Calculated properties

amorphous InGaZnO4 with a low mass density of 4.75 g cm⁻³, O atom (neighbours In at 2.06 Å (which has 4 O), In at 2.16 Å (5 O), Zn at 2.16 Å (4 O), In at 2.34 Å (6 O); 2.42 Å from the defect) at an O vacancy (charge +2; the missing O was bonded to 2 In and 2 Zn; nearest metals Zn at 1.9 Å, Zn at 2.3 Å, In at 2.3 Å, In at 3.0 Å and Zn at 3.3 Å) / DFT-r2SCAN (remark: such values missed their lab check; a learned potential made the glass; the structure isn't a minimum in HSE06; includes a lasting rearrangement of the glass) / nuclear quadrupole coupling constant C_Q of ¹⁷O: 1.95 MHz / quadrupolar asymmetry parameter ηQ: 0.56
gas-phase reaction CHCCHCHCHO → CHCCHCHCO + H / r2SCAN-D4//PBE0-D3(BJ) / ΔH_298K of reaction: 317.2 kJ mol⁻¹
amorphous SiO2 with 4.1 OH per nm², tricarbonyl(trimethylenemethane)ruthenium adsorbed on a full inhibitor layer of pivalic acid (bound by tBuCOOH + OH* → C5H9O2* + H2O; 2.8 per nm²), 1.45 nm² cell / transition-state theory on rev-vdW-DF2//r2SCAN+rVV10 (remark: not checked against measurements; one patch of a glass that a learned potential made; the slab has a lower form; with estimated vibrations) / log10 of the molecular desorption rate constant in s⁻¹ at 150 °C: 12.3
NH3 on the fluorinated anatase TiO2(101) surface, terminal F 5.2 nm⁻², bridging F 5.2 nm⁻², non-dissociative adsorption, θ = 0.86 nm⁻² / r2SCAN+rVV10 / minimum N-Ti distance between adsorbate N and surface Ti: 2.24 Å / smallest H-acceptor separation among adsorbate-donated N-H···F hydrogen bonds: 2.12 Å / largest change in N-H bond length on adsorption: 0.004 Å
process NH3 + Si(OH)3(OSiF(OH)2) → SiF(OH)2(NH2) + Si(OH)4 in the aqueous phase, un-ionized molecules at 1 M in pure water, without explicit solvation / ωB97M-V/C-PCM//B3LYP-D4 (remark: checked against only a few measurements) / ΔrG(25 °C): 49.0 kJ mol⁻¹
third transition state in the aqueous cleavage of the Si-O bond of Si-OH at a corner of the cage Si4O6, whose other corners bear H (a cluster model of SiO2) by H3PO4, 3 further explicit waters, etchant at 1 mol/L, associative path; at this point: Si-O breaks / B3LYP-D4/C-PCM / interatomic distance r(Si-O) for the bond to the departing group: 2.433 Å / modulus of the imaginary frequency ωi: 104 cm^-1
bare Ru(0001), C atom (bonded to 3 H and C; one of 4 alike) of intact adsorbed SiH3(NiPr2), coverage 0.99 per nm² / r2SCAN ΔSCF on r2SCAN+rVV10 geometries (remark: not checked against measurements; at best metastable, as a reacted form is lower) / vacuum-referenced C 1s binding-energy shift (work function of the adsorbate-free surface added) vs. gas-phase SiH3(NiPr2) (C bonded to 3 H and C): -1.12 eV / initial-state term of ΔEB(C 1s) relative to C bonded to 3 H and C in gaseous SiH3(NiPr2) (adsorbate-free work function φ added to the surface EB): 1.09 eV / final-state effect on the carbon 1s core-level shift from carbon bonded to 3 H and another C in an isolated SiH3(NiPr2) molecule after vacuum-level alignment with the adsorbate-free surface's work function: -2.21 eV
hydroxylated (-111) surface of monoclinic HfO2 with 2.3 terminal and 2.3 bridging OH groups per nm², C atom (in C8H20HfN2; bonded to 2 H, N and C; one of 4 alike) of the adsorbed product of the step O-H* + O-Hf(NEt2)3* → (O)2Hf(NEt2)2* + HNEt2 (earlier: Hf(NEt2)4 binds at O-H and loses NEt2 as HNEt2), coverage = 0.76/nm2 / HSE06 ΔSCF on r2SCAN+rVV10 geometries (remark: its lab check passed, but had no case like this; the product may have lower forms) / EB(C 1s) (adsorbate-free surface E_vac = 0, calibrated to one experimental line): 290.15 eV
the Ni adatom on Ni/Si-terminated fluorite NiSi2(331), ideal cut, lowest-energy termination / RPBE (remark: the same calculation in r2SCAN missed its lab check on pure metals' adatoms; which defect holds an off-stoichiometry is unsure; a lower path may exist; this ideal face wouldn't be stable in equilibrium) / diffusion activation energy parallel to [-110], including the defect formation energy, for the stoichiometric crystal at 300 °C: 2.17 eV / activation energy for diffusion perpendicular to [-110] (formation + migration), stoichiometric crystal at 300 °C: 2.91 eV
isolated neutral Be–Be atom pair, lowest-energy state found, classical scattering from the repulsive branch, as a function of c.m. collision energy / scalar-relativistic r2SCAN (remark: not checked against measurements) / diffusion cross-section Q⁽¹⁾ at E = 100 eV: 0.811 Å² / diffusion cross-section Q⁽¹⁾ at E = 300 eV: 0.325 Å² / diffusion cross-section Q⁽¹⁾ at E = 1000 eV: 0.0937 Å² / diffusion cross-section Q⁽¹⁾ at E = 3000 eV: 0.0228 Å²
gas-phase reaction SiBr(NMe2)3 → SiBr(NMe2)2 + NMe2 / ωB97M(2)//PBE0-D3(BJ) (remark: not checked against measurements) / BDE at 298 K: 412.3 kJ mol⁻¹
S + La system (two neutral atoms in free space), lowest-energy state found, with respect to the isolated atoms / scalar-relativistic PBE0 (remark: not checked against measurements) / interatomic potential energy U(r) at r = 1.2 Å: 71.92 eV / interatomic potential energy U(r) at r = 1.3 Å: 46.76 eV / interatomic potential energy U(r) at r = 1.4 Å: 29.68 eV / interatomic potential energy U(r) at r = 1.5 Å: 17.84 eV / interatomic potential energy U(r) at r = 1.6 Å: 9.588 eV / interatomic potential energy U(r) at r = 1.8 Å: 0.106 eV
clean amorphous Al2O3 surface, reaction Al(CF3COO)* + CF3COOH(g) → Al(CF3COO)2* + H* (on O) at a top Al atom (originally bonded to 3 O), cell area 1.11 nm² / RPBE//r2SCAN+rVV10 (remark: not checked against measurements; one patch of a glass that a learned potential made) / energy change on ligand uptake: -2.12 eV
cod adsorbed on Rh(211), cod: 1,5-cyclooctadiene / rev-vdW-DF2 / nearest surface Rh distance from adsorbate C: 2.17 Å / longest carbon-carbon bond length in the adsorbate: 1.53 Å
clean (100) face of silicon with p(2×2)-ordered buckled dimers, band of the Mo-O stretch of O bonded to Mo and Si (mixed with the skeletal bend at Si bonded to O and three Si; one mode per cell) at the reacting site after the step MoO2Cl2 → MoO2Cl* + Cl*, simulation cell of 1.2 nm² / DFT-PBEsol (remark: the product may have lower forms) / average bond length for the stretching mode: 1.903 Å
gas-phase reaction Mo(cyclo[CH2CHCHCHCHCHCH])(CO)2 + SiF(OH)(OSiH3)2 → MoH(cyclo[CH2CHCHCHCHCHCH])(OSiF(OSiH3)2)(CO)2, second reactant: a molecular model of a silanol beside a fluoride; surface modeled: silica / ωB97X-D3(BJ) (remark: a species has a lower, rearranged form) / r_H–O (broken bond, product geometry): 3.53 Å / product Mayer bond order for the broken hydrogen–oxygen bond: 0.00 / d(Mo–H) of the new bond in the product: 1.70 Å / Mayer bond order of the new Mo-H bond in the product: 0.79 / d(Mo–O) of the new bond in the product: 2.09 Å / Mayer bond order of the new Mo-O bond in the product: 0.55
the reaction P2* → 2 P* on Al/Sc-terminated Al3Sc(111) / RPBE//rev-vdW-DF2 / Ea from the adsorbed reactant: 0.46 eV
AlAs [No. 216], coherent (111) twin boundary, rotation twin, +2% biaxial in-plane strain (tension positive) / PBEsol on r2SCAN geometries (remark: not checked against measurements) / fault energy per unit area: 12.1 mJ/m²
perovskite-phase SrTiO3 with Ca occupying 4 of the Sr sites in 8 formula units, one SQS supercell at zero stress, Pmm2 symmetry, apc ≤ bpc ≤ cpc / DFT (LDA) (remark: not checked against measurements; the perovskite cell's tilts and polarity may come from its cation order) / mean octahedron–anion–octahedron bond angle: 159.7 deg
rutile TiO2 with 1 Ti replaced by Ba and 2 O by F in a supercell of 16 formula units, lowest-energy config. found, stress σ = 0, s.g. P1 / HSE06 on r2SCAN+rVV10 geometries (remark: not checked against measurements; the rutile cell is partly reconstructed; the rutile cell can't hold a distortion that may lower it) / calculated bandgap energy: 3.59 eV
β-Si3N4, As_N defect, N sublattice position coordinated by 3 Si atoms, mean separation 1.73 Å, total spin magnetization 1 μB (charge state +1), 0 μB (charge state 0), metastable state of the 0 defect / DD-r2SCAN (remark: one charge is never the lowest (negative U); such values missed their lab check) / emission bandwidth at 0 K for electron capture by a center of charge +1: 0.63 eV / emission FWHM at 0 K for hole capture in charge state 0: 0.59 eV
Ga2O3 in the amorphous state, O atom (bonded to 3 Ga; 3.98 Å from the defect) at an O vacancy holding two H (charge 0; as two H on metals; the missing O was bonded to 3 Ga; nearest metals Ga at 1.7 Å, Ga at 1.9 Å, Ga at 2.1 Å, Ga at 2.9 Å and Ga at 3.2 Å) / LAK on r2SCAN geometries (remark: such values missed their lab check; a learned potential made the glass) / nuclear quadrupole coupling constant C_Q of ¹⁷O: 4.15 MHz
gaseous Cu(N2)⁺, singlet, cation of: (dinitrogen)copper / ωB97X-D3(BJ) / harmonic wavenumber of normal mode 1 of 4 in order of increasing frequency: 215 cm^-1 / harmonic wavenumber of normal mode 2 of 4 in order of increasing frequency: 218 cm^-1 / harmonic wavenumber of normal mode 3 of 4 in order of increasing frequency: 292 cm^-1 / harmonic wavenumber of normal mode 4 of 4 in order of increasing frequency: 2511 cm^-1
gas-phase ion-pair formation e⁻ + Fe(OH)(Me-amd) → Fe(OH)⁺ + Me-amd⁻ + e⁻, Me-amd: N,N'-dimethylacetamidinato / PBE0-D3(BJ)//ωB97X-D3(BJ) (remark: not checked against measurements) / thermochemical threshold Eth(0 K): 9.97 eV